DFT-r2SCAN predicts that a (001) slab of La4Ge2Bi [No. 122] has a surface energy of 0.90 J/m².

DFT-r2SCAN predicts that the (110) surface of Ti3Ga3C [Fd-3m] has a surface energy of 1.65 J/m².

r2SCAN+rVV10 gives the (100) surface of La3HfO [Pm-3m] a surface energy of 1.12 J/m².

DFT-r2SCAN gives a (001) slab of Sr3CaMn2FeO10 [No. 107] a surface energy of 0.71 J/m².

DFT-r2SCAN predicts that a (111) slab of Sc3TiPd4 [No. 123] has a surface energy of 1.42 J/m².

DFT-r2SCAN predicts that the (20-1) surface of GaCrO3 [C2/m] has a surface energy of 1.06 J/m².

DFT-r2SCAN predicts that the (101) surface of Sr2ZnSi2O7 [P-421m] has a surface energy of 0.98 J/m².

DFT-r2SCAN gives a (331) slab of Rh2FeAl [No. 225] a surface energy of 2.30 J/m².